We ran r²SCAN on Ge on Si's site near the interface of SiO2 on Si0.5Ge0.5(001) strained to Si (2.2 Å into the amorphous SiO2 from interface 1, at a site bonded to 4 O) (remark: one site in one model; shallow levels aren't counted) and found that its stable charge state q for EF anywhere in the Si0.5Ge0.5 band gap is 0.00 e.